cubic PtCuGaMg in F-43m, #216 was studied in r2SCAN, where its ΔHf equals -0.50 eV/atom.

Within LDA, PdTeBr in C2/m (remark: doubtful: it includes the strain energy of another functional's geometry) is found to have a ΔHf of -0.46 eV/atom.

Within PBEsol, Cs2NaMnH6 in P-3m1 is found to have a ΔHf of -0.16 eV/atom.

monoclinic CoPdNi2Si4 in Pm, #6 (+3% biaxial strain in the (001) plane, other dimensions held) was studied in r2SCAN, where its mean distance to the closest neighbouring atom equals 2.318 Å, its shortest center-to-vertex distance in the Si coordination polyhedron equals 2.263 Å and its longest Si bond length in the first coordination shell equals 2.868 Å.

Within optB88-vdW, ZrSnPtS6 in P-31c is found to have a calculated direct band gap of 1.277 eV.

Within optPBE-vdW, trigonal NbV3Se6Te2 in P3m1, #156 (on the lattice of NbZr3Se6Te2) is found to have a magnetization M of 0.32 μB per atom.

Within r2SCAN, trigonal RbCdBiBr6 in P312, #149 is found to have an elastic constant C33 of 10.28 GPa, an elastic constant C44 of 5.71 GPa, a Hill-averaged Poisson ratio of 0.332, a speed of sound (longitudinal, polycrystalline) of 2.113 km s⁻¹, a polycrystalline transverse sound velocity of 1.060 km s⁻¹ and a θD from the mean sound velocity of 104.5 K.

Ti2Ni4CdGa in P4/mmm (on the lattice of Ti2Ni4InGa) was studied in PET-OMat-S (machine-learned potential) (remark: without LO-TO splitting), where its highest Γ-point phonon frequency equals 246 cm^-1.